First-principles data

Task: estimate the DFT-r2SCAN result for trigonal Bi4As2Se3 (P-3m1, #164).
Answer: shear elastic modulus 16 GPa and Young's modulus E 42 GPa

Q: What does r²SCAN+rVV10 give for Ti3TaAl2C2 (P3m1)?
A: The shear elastic modulus is 132 GPa and the Young's modulus E is 312 GPa.

Task: estimate the r²SCAN+rVV10 result for CsCl-type LaZn (Pm-3m, #221).
Answer: shear elastic modulus 28 GPa and Young's modulus E 71 GPa

Task: estimate the DFT-r2SCAN result for orthorhombic Rb2GeTeO6 (Imma, #74).
Answer: shear elastic modulus 77 GPa and Young's modulus E 192 GPa